{"compound": "rhombohedral BaAgAuIn", "space_group": "R3m", "method": "r2SCAN", "Im ε_inter at ħω = 3 eV": 4.9, "Im ε_inter at ħω = 5 eV": 4.6}
{"compound": "orthorhombic LaCu₂Al₅", "space_group": "Immm", "method": "r2SCAN", "Im ε_inter at ħω = 0.5 eV": 51, "Im ε_inter at ħω = 0.75 eV": 43, "Im ε_inter at ħω = 1 eV": 35, "Im ε_inter at ħω = 1.25 eV": 35, "Im ε_inter at ħω = 1.5 eV": 32, "Im ε_inter at ħω = 2 eV": 34}
{"compound": "orthorhombic Ba₂SbSe₃", "space_group": "Immm", "method": "r2SCAN+rVV10", "Im ε_inter at ħω = 3 eV": 4.9, "Im ε_inter at ħω = 5 eV": 4.9}
{"compound": "orthorhombic NbRu₆Ga₅", "space_group": "Cmmm", "method": "r2SCAN", "Im ε_inter at ħω = 3 eV": 20, "Im ε_inter at ħω = 5 eV": 9.3}